Computed values

magnesium molybdenum oxide (MgMo2O4) (Fd-3m) (at 9 GPa) was studied in r2SCAN+SOC, where its electronic density of states near the Fermi level (within about 0.4 eV) equals 0.440 states/eV per atom.

vanadium chromium selenide (V3CrSe8) (P-3m1) was studied in BEEF-vdW, where its electronic density of states near the Fermi level (within about 0.4 eV) equals 0.658 states/eV per atom, its spin polarisation in the vicinity of the Fermi level equals 64.75 % and its largest on-site spin moment equals 2.623 Bohr magnetons.